rock salt calcium oxide (space group #225); GLLB-SC; calculated difference between the direct and fundamental band gaps (GLLB-SC): 0.30 eV
CeO48Sn16TcZr6 (space group #162); r2SCAN (remark: the magnetic order is undecided); maximum local magnetic moment: 1.83 Bohr magnetons; saturation magnetisation μ_0M_s: 0.04 T; energy gain of the FM state over the most stable alternative spin configuration: 0.0 meV per magnetic atom
B3Pd16 (010) surface (space group #15); r2SCAN (remark: on (010), C nearest to Pd, O to B, at a higher saddle than the lowest, with the bond at 1.24 Å); TS energy for CO2 bond scission calculated with the r2SCAN meta-GGA: 0.72 eV
Cl4CuRe (space group #194); HSE06; calculated minimum direct band gap: 1.21 eV; calculated band-gap energy (incl. SOC): 1.03 eV
BeLi2Nb2O5 (space group #160); HSE06; calculated Eg: 2.59 eV
Fe13Nb8Si3 (0001) surface (space group #164); r2SCAN; specific surface energy: 2.57 J/m^2
CuAgAu2 (space group P4/mmm); r2SCAN; E_form: -0.07 eV atom⁻¹
Lu5Ta2N5 (space group I4/mmm); r2SCAN; G-modulus: 125 GPa; modulus of elasticity: 305 GPa
Al2Co3Fe (space group #123); r2SCAN; B0: 189 GPa
Sc2Co3Ga (space group P63/mmc), temperature: 1600; PET-OMat, by classical dynamics at 300 K; linear CTE at 300 K (MD, universal potential): 15.1 ppm/°C
Ac16AsGa8N23 (101) surface (space group #3); HSE06, as a correction to r2SCAN+rVV10; ionization energy of the lowest-energy surface (HSE06): 3.28 eV; electron affinity (EA) from the HSE06 hybrid functional: 1.26 eV
AlGeLiTe4 (space group #82); r2SCAN+rVV10; E_form: -0.47 eV atom⁻¹
In3Pt2 (space group #164); r2SCAN; volume per atom: 20.1 Å³ per atom
Rb3LiSi4 (space group P213); r2SCAN+rVV10; ρ: 2.45 g/cm3; energy above the lowest-energy combination of other phases: 42 meV atom⁻¹; cohesive energy per atom: 3.05 eV atom⁻¹
CNOTl (space group #46); HSE06; calculated Eg: 3.41 eV
BNNdNi (space group #129); r2SCAN+rVV10; ρ: 7.69 g/cm3; energy above the lowest-energy combination of other phases: -23 meV atom⁻¹; DOS at EF: 0.37 per eV per atom
AgK3Se8Sn3 (space group #125), interstitial hydrogen; the study of a defect (r2SCAN+rVV10, against HSE06's band edges, with one trapped carrier's self-interaction removed); defect formation enthalpy at mid-gap EF under the growth conditions most favourable to the defect: 1.39 eV
dichromium boride (115) surface (space group #70); r2SCAN; specific surface energy: 3.39 J/m^2
sodium peroxide (space group #64), element: Na, temperature: 600, vacancies: 2; PET-MAD corrected by r2SCAN, by classical dynamics (remark: the mean slope of a curved Arrhenius plot); activation energy for Na diffusion with 2% Na vacancies from MD with a DFT-corrected potential: 0.76 eV
H2OZn2 (space group #119); r2SCAN; E_form: -0.55 eV atom⁻¹
AgO5Ti2 (131) surface (space group #63); r2SCAN; specific surface energy: 0.65 J/m^2
Ga2O32Sn23Sr7 (space group #1); HSE06; volume per atom: 19.3 Å³ per atom
Co16MoO4(TeO6)4(TeO3)3 (space group P1); r2SCAN+U+rVV10; E_form: -1.29 eV atom⁻¹
AgPt2Se3 (space group #164); r2SCAN; ion-clamped dielectric constant (r²SCAN): 26.59